La2Sc2Sn2O (I4/mmm) | r2SCAN | La-projected spin moment magnitude from a calculation with spin-orbit coupling: 0.18 Bohr magnetons | total m_s (with SOC): 1.77 μB per formula unit